formula & space group & functional & bulk modulus [GPa] \\
\hline
BaMgPtGe$_{2}$ & I$\bar{4}$m2, tetragonal & GGA-PBEsol & 71 \\
Nb2Zr2B3 & C2/m & GGA-PBEsol & 169 \\
Ti12Al3CdP2 & P-6 & PET-OMat-S (machine-learned potential) & 118 \\
Zn$_{3}$Tl$_{2}$Se$_{6}$ & R3, rhombohedral & PET-OMat-S+D3(BJ) (machine-learned potential) & 40 \\
SnPb5SeTe2S3 & Pm & PET-OMat-S (machine-learned potential) & 28 \\
Cd$_{3}$Zn$_{2}$SSe$_{4}$ & R3m, rhombohedral & GGA-PBEsol & 58 \\
TiVRuSi2 & Pmc21 & PET-OMat-S (machine-learned potential) & 175 \\
Hf$_{5}$TiSi$_{6}$ & C2, monoclinic & GGA-PBEsol & 159 \\
MoWS$_{2}$Se$_{2}$ & P2/m, monoclinic & PET-OMat-S+D3(BJ) (machine-learned potential) & 58 \\
In$_{5}$Sb$_{2}$PS$_{3}$ & Pmm2, orthorhombic & PET-OMat-S (machine-learned potential) & 27 \\
In5AlAsP5 & R3 & PET-OMAD-S (machine-learned potential) & 65 \\
Pd$_{7}$InSb$_{2}$As$_{2}$ & C2/m, monoclinic & PET-OMAD-S (machine-learned potential) & 113 \\
Cd$_{4}$Mg$_{3}$ZnO$_{8}$ & P1, triclinic & MACE-MPA-0 (machine-learned potential) & 99 \\
Sb$_{4}$In$_{2}$SeS$_{7}$Cl$_{2}$ & P1, triclinic & PET-OMAD-S (machine-learned potential) & 50 \\
CaY$_{2}$Ag$_{6}$ & P6/mmm, hexagonal & PET-OMat-S (machine-learned potential) & 56 \\
Cs$_{2}$PoAt$_{6}$ & Fm$\bar{3}$m, cubic & GGA-PBEsol & 13 \\